trigonal KCsSeS (space group P3m1) by HLE17 (remark: doubtful) → hole effective mass (harmonic mean over directions) 4.256 m_0
Sr2OsO6 (space group P-3) by HSE06 (remark: doubtful) → hole effective mass (harmonic mean over directions) 1.922 m_0
Ca2CN2Cl2 (space group C2/m) by r2SCAN (remark: doubtful) → hole effective mass (harmonic mean over directions) 1.731 m_0
monoclinic CaMgBa₂Se₄ (space group P2/m) by AM05 → hole effective mass (harmonic mean over directions) 0.391 m_0
monoclinic Zn₂SnRb₂Te₄ (space group C2/m) by r2SCAN+SOC (remark: doubtful) → hole effective mass (harmonic mean over directions) 0.760 m_0
monoclinic As₂TlO₄F (space group C2/m) by mTASK → hole effective mass (harmonic mean over directions) 1.023 m_0
monoclinic ZnTeO₄ (space group P2/c) by HISS (remark: doubtful) → hole effective mass (harmonic mean over directions) 1.569 m_0
orthorhombic SnMgAsP (space group I2₁2₁2₁) by AK13 → hole effective mass (harmonic mean over directions) 0.438 m_0
rhombohedral YHBrI (space group R3m) by TASK → hole effective mass (harmonic mean over directions) 1.081 m_0
orthorhombic SnSi₅Ge₄ (space group Imm2) by PBEsol (remark: doubtful: the gap is so narrow that the bands may be inverted) → hole effective mass (harmonic mean over directions) 0.145 m_0
triclinic Zn₃MgCd₂Te₆ (space group P1) by PBEsol+D3 → hole effective mass (harmonic mean over directions) 0.216 m_0, enthalpy of mixing ΔH_mix from the Cc end members CdZn₂Te₃ and CdMg₂Te₃ 4.949 meV per atom
tetragonal AlGaSrS₄ (space group P4/nbm) by PBEsol → hole effective mass (harmonic mean over directions) 0.877 m_0, G_Hill 23.84 GPa, E_VRH 59.40 GPa, C11 62.20 GPa, C12 21.87 GPa, C13 18.97 GPa